First-principles data

VSn₂S₃Se₃ [P3m1, trigonal] / PBE+D3(BJ) / net magnetic moment μ 0.11 μB/atom
Nb₂AlN₃ [C2/m, monoclinic] / DFT-PBEsol / DOS within ~0.4 eV of EF 0.326 states/eV per atom
Sn4SiGe3 [Pm] / SCAN / computed VBM–CBM gap 0.00 eV
CsCu2Br3 [Cmcm], -2.4% biaxial strain in the (001) plane / DFT-PBE / strain energy per atom 1.460 meV per atom / average in-plane stress (tensile positive) -0.293 GPa
ZrTi₂PtSi₄ [Pm, monoclinic] / PET-OMat-S (machine-learned potential) / softest optical mode frequency at q = 0 (negative if unstable) 58.38 1/cm
GeTiO4 [P312] / DFT-r2SCAN / volume 21.1 A^3/atom
selenium [P3₁21, trigonal], (0001) plane strained biaxially by +3% / PBE+D3(BJ) / a-axis lattice constant 4.183 Å / unit-cell edge length c 5.056 Å / ρ 5.136 g cm⁻³ / average nearest-neighbor distance 2.430 Å / shortest Se–X distance (X in the first shell) 2.430 Å / largest Se–ligand distance in the first coordination shell 2.430 Å; vs experiment: unstrained Se (grey, P3121): density 4.8 g/cm³ (298 K); unstrained Se (trigonal A8, P3121): a = 4.364, c = 4.959 Å (298 K)
SnGe₂Sb₂Te₆ [R3m, rhombohedral] / r2SCAN+rVV10 / DOS within ~0.4 eV of EF 0.225 states/eV per atom
NiPdSn₈ [C222, orthorhombic] / vdW-DF-cx (remark: doubtful: the k-mesh, or the interpolation on it, may be too coarse) / DOS within ~0.2 eV of EF 0.360 states/eV per atom
Ti3Nb [Imm2], -1% biaxial strain in the (100) plane / DFT-PBE / largest Ti–ligand distance in the first coordination shell 3.018 Å / ε⊥ (normal to the (100) plane) 0.705 %
Ba₃Ti₂SnO₉ [Cmm2, orthorhombic], uniaxial strain ε = +2.4% along [010] / RPBE / volume 14.5 A^3/atom
SbVC₂, two-dimensional crystal / optB88-vdW (remark: without LO-TO splitting) / highest optical phonon frequency at Γ 722 1/cm
Cu2Cd2N [P4/mmm], at 6 GPa / LAK / DOS within ~0.2 eV of EF 0.356 states/eV per atom
NiClBr [R3m] / DFT (LDA) / net magnetic moment μ 0.67 μB/atom
BaSrZr₂O₆ [P4/mmm, tetragonal] / DFT-PBEsol / formation energy per atom -3.36 eV per atom
ZrTi₂ [P6/mmm, hexagonal] / DFT-PBEsol (remark: without LO-TO splitting) / highest optical phonon frequency at Γ 190 1/cm
TaSiC₂ [P3m1, trigonal] / DFT-PBE / DOS within ~0.2 eV of EF 0.217 states/eV per atom
W₆Cr₇ [R3̄m, rhombohedral], (0001) plane strained biaxially by +0.75% / DFT-PBE / a-axis lattice constant 4.857 Å / unit-cell edge length c 26.49 Å / ρ 13.51 g cm⁻³ / average nearest-neighbor distance 2.533 Å / shortest Cr–X distance (X in the first shell) 2.411 Å / largest Cr–ligand distance in the first coordination shell 2.878 Å
CdHgTe2 [P3m1], P3m1 order with 25% unlike pairs / DFT-PBE / energy relative to the P3m1 ordering with 38% unlike pairs -0.717 meV per atom
CaMgCl₄ [P3̄m1, trigonal] / DFT (LDA) / computed VBM–CBM gap 4.75 eV
fcc palladium, -3% biaxial strain in (110), no Poisson relaxation / PET-OMAD-S (machine-learned potential) / strain energy per atom 39.41 meV per atom / average in-plane stress (tensile positive) -15.54 GPa
MoSiC2 [P3m1], -1.5% uniaxial strain along [0001] / PET-OMat-S (machine-learned potential) (remark: without LO-TO splitting) / highest optical phonon frequency at Γ 777 1/cm
CdMgSSe [R3m] / MACE-MPA-0+D3(BJ) (machine-learned potential) / GH 13.53 GPa / Hill Young's modulus EH 37.37 GPa / elastic tensor component C11 77.91 GPa / elastic tensor component C12 44.11 GPa / elastic tensor component C13 36.12 GPa / elastic tensor component C33 80.84 GPa
MgGa₂S₂Se₂ [C2, monoclinic] / DFT-PBEsol / shortest Ga–X distance (X in the first shell) 2.291 Å / largest Ga–ligand distance in the first coordination shell 2.412 Å